Simulation summary

- beryllium cadmium hydride (Be$_{6}$CdH$_{12}$) [R-3]: r2SCAN+rVV10 mass density 1.60 g cm⁻³, atomization energy per atom 2.78 eV atom⁻¹
- Ba$_{6}$Hf$_{3}$O$_{14}$ [C2/m]: r2SCAN+rVV10 mass density 7.11 g cm⁻³, atomization energy per atom 6.40 eV atom⁻¹
- GaSi$_{3}$C$_{3}$N [P6$_{3}$mc]: DFT-r2SCAN mass density 4.03 g cm⁻³, atomization energy per atom 5.88 eV atom⁻¹
- pyrochlore gadolinium zirconate: DFT-r2SCAN mass density 6.85 g cm⁻³, energy relative to the most stable decomposition products 19 meV/atom, atomization energy per atom 7.32 eV atom⁻¹
- Mn$_{4}$Y$_{3}$CaSrK$_{3}$O$_{16}$ [P2$_{1}$]: DFT-r2SCAN mass density 4.71 g cm⁻³, atomization energy per atom 5.45 eV atom⁻¹
- rubidium hafnium tantalum nitride (RbHf$_{4}$Ta$_{2}$N$_{9}$) [Cmmm]: DFT-r2SCAN mass density 10.09 g cm⁻³, energy relative to the most stable decomposition products 175 meV/atom, atomization energy per atom 6.73 eV atom⁻¹, D(E$_{F}$) 0.11 per eV per atom
- Zn3V2O8 [Cmce]: DFT-r2SCAN mass density 4.91 g cm⁻³, energy relative to the most stable decomposition products 0 meV/atom, atomization energy per atom 4.96 eV atom⁻¹ [measured: density 5000 kg/m³]
- titanium iridium silicide (TiIrSi) [F-43m]: DFT-r2SCAN mass density 8.93 g cm⁻³, atomization energy per atom 6.34 eV atom⁻¹, D(E$_{F}$) 0.82 per eV per atom
- Ta$_{2}$SnSeS$_{4}$ [P-1]: r2SCAN+rVV10 mass density 6.58 g cm⁻³, energy relative to the most stable decomposition products 9 meV/atom, atomization energy per atom 5.41 eV atom⁻¹, D(E$_{F}$) 0.33 per eV per atom
- Ga$_{12}$O$_{17}$S [Cm]: DFT-r2SCAN mass density 5.81 g cm⁻³, energy relative to the most stable decomposition products 40 meV/atom, atomization energy per atom 4.82 eV atom⁻¹
- sodium cadmium aluminum phosphide (NaCdAlP$_{2}$) [P2/m]: DFT-r2SCAN mass density 3.50 g cm⁻³, energy relative to the most stable decomposition products 23 meV/atom, atomization energy per atom 3.05 eV atom⁻¹
- EuBO3 [R-3c]: DFT-r2SCAN mass density 5.53 g cm⁻³, energy relative to the most stable decomposition products 62 meV/atom, atomization energy per atom 6.34 eV atom⁻¹
- Ag-Zn compound Ag$_{3}$Zn$_{4}$ [P6$_{3}$/m]: DFT-r2SCAN mass density 9.04 g cm⁻³, energy relative to the most stable decomposition products 18 meV/atom, atomization energy per atom 2.10 eV atom⁻¹, D(E$_{F}$) 0.26 per eV per atom
- hafnium niobium tungsten carbide (Hf$_{2}$NbWC$_{4}$) [P6$_{3}$/mmc]: DFT-r2SCAN mass density 12.31 g cm⁻³, energy relative to the most stable decomposition products 27 meV/atom, atomization energy per atom 7.93 eV atom⁻¹, D(E$_{F}$) 0.25 per eV per atom
- indium titanium chloride (In$_{2}$Ti$_{3}$Cl$_{8}$) [R3m]: r2SCAN+rVV10 mass density 3.41 g cm⁻³, energy relative to the most stable decomposition products 105 meV/atom, atomization energy per atom 3.91 eV atom⁻¹
- zinc beryllium telluride (Zn$_{3}$BeTe$_{4}$) [P3m1]: r2SCAN+rVV10 mass density 5.56 g cm⁻³, energy relative to the most stable decomposition products 27 meV/atom, atomization energy per atom 2.86 eV atom⁻¹
- Hf-Zn compound HfZn [Pm-3m]: DFT-PBEsol mass density 11.73 g cm⁻³, energy relative to the most stable decomposition products 1 meV/atom, D(E$_{F}$) 0.22 per eV per atom
- AcAl3 [Cmcm]: DFT-r2SCAN mass density 5.28 g cm⁻³, energy relative to the most stable decomposition products -31 meV/atom, atomization energy per atom 4.01 eV atom⁻¹, D(E$_{F}$) 0.21 per eV per atom
- NaSbN$_{2}$ [I-42d]: r2SCAN+rVV10 mass density 4.72 g cm⁻³, energy relative to the most stable decomposition products 263 meV/atom, atomization energy per atom 3.36 eV atom⁻¹
- Pd-Cd-In compound PdCd$_{2}$In [P6$_{3}$/mmc]: DFT-r2SCAN mass density 9.16 g cm⁻³, energy relative to the most stable decomposition products 25 meV/atom, atomization energy per atom 2.47 eV atom⁻¹, D(E$_{F}$) 0.25 per eV per atom
- Zr$_{30}$BeIn$_{4}$CBi$_{18}$ [P31m]: DFT-r2SCAN mass density 9.49 g cm⁻³, atomization energy per atom 4.79 eV atom⁻¹, D(E$_{F}$) 0.39 per eV per atom
- metaarsenic acid [P1]: r2SCAN+D4 mass density 4.42 g cm⁻³, energy relative to the most stable decomposition products 31 meV/atom
- RbLaGeO4 [Pnma]: r2SCAN+rVV10 mass density 4.89 g cm⁻³, energy relative to the most stable decomposition products 17 meV/atom, atomization energy per atom 5.54 eV atom⁻¹
- palladium zinc aluminum germanide (Pd$_{8}$Zn$_{3}$Al$_{4}$Ge) [Pm-3m]: DFT-r2SCAN mass density 8.99 g cm⁻³, energy relative to the most stable decomposition products 53 meV/atom, atomization energy per atom 4.15 eV atom⁻¹, D(E$_{F}$) 0.31 per eV per atom